Simulation summary

hcp cadmium metal [P6₃/mmc], -2.25% uniaxial strain along [11-20], other dimensions held
functional: MACE-MPA-0 (machine-learned potential)
strain energy per atom: 2.991 meV atom⁻¹
uniaxial stress σ (positive in tension): -1.964 GPa

chalcopyrite ZGP, -1% biaxial strain in the (110) plane
functional: GGA-PBEsol
strain energy per atom: 2.246 meV atom⁻¹
average of the two in-plane principal stresses (tension taken as positive): -1.845 GPa